Calculated properties

According to PBE0-D3(BJ)/SMD//B3LYP-D4 with no outer waters, the aqueous conversion of [Si(C6H6O7)(OH)3]⁻ (trigonal bipyramidal, singlet, ligand bound by 1 alcohol O and 1 carboxyl O, protonated at carboxyl O ×2) to [Si(C6H5O7)(OH)2]⁻ (tetrahedral, singlet, ligand bound by 1 alcohol O and 1 carboxyl O, protonated at carboxyl O) (balanced by liquid water; ligand, in any protonation state: citrate) (remark: not checked against measurements) has a standard Gibbs energy change at 25 °C of -0.8 kJ mol⁻¹.
At the r2SCAN+rVV10 level, the band of the symmetric C-H stretch of CH3 bonded to C (3 modes per cell) at the reacting site after the step Si-H* + Hf(NEtMe)4 → Si-Hf(NEtMe)3* + HNEtMe on Si(111), with one H on each top Si atom (1.2 nm² cell) (remark: the product may have lower forms) shows an intensity-weighted ⟨ν̃_harm⟩ of 3010 cm⁻¹, an anharmonic vibrational frequency in the Morse approximation of 2881 cm⁻¹ and a harmonic wavenumber after deuteration (H → D) of 2163 cm⁻¹.
At the RPBE level, a Zn_Co center in CoSi [P213, No. 198] (remark: not checked against measurements) shows a relative formation energy of Zn (most stable site = 0) under extreme Co-rich conditions, at which a native defect forms at no energy cost of 2.89 eV, a relative formation energy of Zn (most stable site = 0) under extreme Si-rich conditions, at which a native defect forms at no energy cost of 0.00 eV and a formation energy above that of the most favorable Zn site, for chemical potentials at the middle of their allowed range of 1.16 eV.
At the HISS + transition-state theory with a kT/h prefactor level, a Si dangling bond (backed by three Si, a centre of the Pb family) near the interface of Si2N2O on Si(001) (0.8 Å into the Si from interface 1, total charge 0, reaction: Si• + H2 → Si-H + H) (remark: one path at one site in one model; the released atom ends up bonded, not free; an end point may not be fully relaxed; the same calculation in HSE06 missed its lab check) shows a log10 kf (kf in s⁻¹, ZPE-corrected) at 125 °C of 2.9 and a log10 kf (kf in s⁻¹, ZPE-corrected) at 400 °C of 7.2.
According to DFT (r2SCAN), an In atom (neighbours O at 2.07, 2.08, 2.13, 2.20, 2.30 and 2.57 Å; nearest metal Ga at 3.34 Å; 2.49 Å from the defect) at interstitial H (charge +1; as a hydroxyl; nearest metals Zn at 2.4 Å, In at 2.5 Å, In at 2.7 Å, Ga at 3.0 Å and In at 3.0 Å) in amorphous In-Ga-Zn oxide (In:Ga:Zn = 3:1:2) (remark: not checked against measurements; a learned potential made the glass; without the cell's charged background, about 0.2 eV higher per unit of positive charge; with the core hole its sign may differ) has an In 1s binding energy shift in the initial-state approximation, relative to the In mean in the pristine film of -0.07 eV and a defect-induced initial-state shift in the In 1s binding energy of the same atom of 0.35 eV.
At the DFT (r2SCAN) level, chlorine substituting for oxygen in amorphous InGaZnO4 (O site, original bond lengths Zn–O 1.97 Å, Ga–O 2.01 Å, In–O 2.11 and 2.54 Å, EF at the CBM, referenced to ½Cl2 and ½O2) (remark: a learned potential made the glass; not checked against measurements; one site in one model) shows an energy required to form the defect in charge state +1 of 1.30 eV.
At the RPBE//r2SCAN+rVV10 level, the reaction O-H* + HfCp(NMe2)3 → O-Hf(NMe2)3* + CpH (first ligand exchange) on α-cristobalite SiO2(101) with 4.9 single silanols per nm² (1.63 nm² cell) (remark: r2SCAN+rVV10 missed its lab check on barriers; a higher saddle may lie on the way; other bonds change too) shows a barrier for the back reaction of the adsorbed products of 1.54 eV.
According to ωB97M-V//ωB97X-D3(BJ), the gas-phase dissociative electron attachment e⁻ + MoCp(CO)(NO) → MoCp(NO)⁻ + CO (remark: not checked against measurements; far from the other functionals; the double hybrid and the other functionals disagree) has a reaction threshold energy from thermochemistry at 0 K of 0.58 eV.
At the ωB97X-D3(BJ) level, gaseous HfEtCl (name: chloro(ethyl)hafnium) shows an E_ZPE of 1.748 eV.
According to scalar-relativistic PBE0, the isolated neutral Mg–Cl diatomic system (state: lowest found, energy reference: free atoms) (remark: not checked against measurements) has a two-body interaction energy at 0.125 Å separation of 10366.2 eV, a two-body interaction energy at 0.15 Å separation of 7611.7 eV, a two-body interaction energy at 0.2 Å separation of 4439.6 eV, a two-body interaction energy at 0.25 Å separation of 2788.9 eV, a two-body interaction energy at 0.3 Å separation of 1870.6 eV and a two-body interaction energy at 0.35 Å separation of 1330.1 eV.
According to PBEsol ΔSCF on r2SCAN+rVV10 geometries, a C atom (bonded to H, O and 2 C) of intact adsorbed iPrOH on hydroxylated monoclinic ZrO2(-111), with 4.5 bridging OH per nm² (coverage 0.75 per nm²) (remark: not checked against measurements; a bond of the surface opens) has a core-level C 1s binding-energy shift (relative to C bonded to H, O and 2 C in gaseous iPrOH) of -0.95 eV.
According to RPBE//rev-vdW-DF2, cyclo[CCHCHCHCH] adsorbed on Ru(0001) (remark: the same calculation in rev-vdW-DF2 missed its lab check) has an energy of formation from CH4(g) and H2(g) of 6.38 eV.
At the HSE06 on r2SCAN geometries level, an O atom (bonded to 2 Ga and 2 Zn; 3.38 Å from the defect) at an O vacancy (charge 0; the missing O was bonded to 2 Ga and 2 Zn; nearest metals Ga at 1.6 Å, Ga at 1.7 Å, Zn at 2.6 Å, Zn at 2.8 Å and Zn at 3.3 Å) in amorphous gallium zinc oxide with an atomic Ga:Zn ratio of 1:2 (remark: such values missed their lab check; a learned potential made the glass; includes a lasting rearrangement of the glass) shows a ¹⁷O quadrupole coupling constant (C_Q) of -2.63 MHz.
At the DFT-PBEsol level, the Σ3 (111) symmetric tilt grain boundary about the [1-10] axis in CsCl-type RuAl, with Co substituting for Al (number of solute atoms per unit GB area = 6.49 nm⁻²) shows a magnetic moment at the Co solute site of 1.50 μB.
At the HSE06-D3(BJ)//r2SCAN+rVV10 level, the reaction Ti(CF3COO)4* + 4 H* (on O) → Ti vacancy holding 4 H + Ti(CF3COO)4(g) at a top Ti atom (originally bonded to 5 O) on TiO2 (rutile, P4₂/mnm, clean (110) surface) (in-plane supercell area: 1.15 nm2) (remark: not checked against measurements; a state may be metastable; crowded by its periodic images; sensitive to the slab's thickness) shows a ΔE_des of the etch product of 4.31 eV.
According to HSE06+rVV10 on r2SCAN+rVV10 geometries, single V atom on freestanding graphene with an alternating N/O-substituted divacancy of 4 rim atoms (remark: the same calculation in r2SCAN+rVV10 missed its lab check) has a binding energy at the global-minimum site with respect to the free atom, positive if bound of 4.73 eV, a penetration transition-state energy vs. free atom of -4.65 eV, a ΔE at the most stable site, relative to an adatom on the defect-free sheet of -3.97 eV and an energy at the through-sheet saddle point with respect to an adatom on the defect-free sheet of -3.89 eV.
According to r2SCAN ΔSCF on HSE06 geometries, an O atom (bonded to 1 H at 0.96 Å and 2 Hf at 2.10 to 2.15 Å; bonded to the added H; 0.5 Å into the monoclinic HfO2 from the interface) at interstitial H (charge +1; 0.4 Å into the amorphous SiO2 from the interface) in a stack of monoclinic HfO2(001) on amorphous SiO2 (remark: atoms' shifts narrowly missed their lab check; one small model of the interface) has a XPS binding-energy shift of O 1s from the same atom's defect-free value of 2.72 eV.
At the PBE0-D3(BJ)/SMD//B3LYP-D4 level, H2O2 + InCl2(PH2)(H2O) → H2O + InCl2(OPH2)(H2O) (in water) (un-ionized molecules at 1 M in pure water, without explicit solvation) (remark: checked against only a few measurements) shows a ΔrG(25 °C) of -269.6 kJ mol⁻¹.
At the DFT-PBEsol level, SrHfO3 (perovskite) (biaxially strained (001) film, ε = -2%, space group P21/m) (remark: not checked against measurements) shows a calculated energy band gap of 4.19 eV.
According to ωB97M-V/C-PCM//B3LYP-D4 with no outer waters, the displacement of 2 H2O from aqueous [Y(H2O)8]³⁺ by one C2H4NO2⁻ anion to form [Y(C2H4NO2)(H2O)6]²⁺ (ligand, in any protonation state: glycinate) (remark: the same calculation in ωB97M-V/SMD missed its lab check) has a log₁₀ K_bind (25 °C) of 16.6.
According to LAK, Ba [Cmcm, No. 63] (crystal structure from r2SCAN, cell edges a, c, b in order of increasing length) (remark: the structure isn't fully relaxed; the lattice has imaginary phonons at 295 K in one or more functionals) has a G/A (ballistic) across (111) of 0.226 ×10¹⁵ S/m².
At the ωB97X-D3(BJ) level, the gas-phase oxidative addition WCp2 + SiH2Cl2 → WH(SiHCl2)Cp2 shows a Hirshfeld charge of the tungsten atom in the product of 0.15 e.
At the PBE0-D3(BJ)//ωB97X-D3(BJ) level, gaseous MoCl5(NHMe2) (name: pentachloro(dimethylamine)molybdenum) (remark: not checked against measurements) shows a VIE of 8.59 eV, an electron affinity at the fixed neutral geometry of 3.42 eV, an AEA of 3.80 eV and a vertical photodetachment energy of the anion of 3.95 eV.
At the transition-state theory on r2SCAN+rVV10 level, the reaction MoO2(acac)2 → MoO(acac)2* + O* (MoO2(acac)2 = bis(acetylacetonato)dioxomolybdenum) at a full inhibitor layer of acetylacetone (enol) (bound by Hacac → C5H7O2* + ½ H2; 3.3 per nm²) on clean Mo(110) (at a gas pressure of 10 Pa, in a 1.54 nm² simulation cell) (remark: not checked against measurements; from a constrained structure, not a true saddle; the inhibitors move aside, over an unknown barrier; the product can fall back, so it assumes a further step that takes 1 s; the top may be a constrained point on the way into the layer; with estimated vibrations) shows a log10 of the site-normalised net rate (s⁻¹) at 150 °C, parallel reactions not considered of -9.7, a log10 of the site-normalised net rate (s⁻¹) at 250 °C, parallel reactions not considered of -11.4 and a log10 of the site-normalised net rate (s⁻¹) at 350 °C, parallel reactions not considered of -12.6.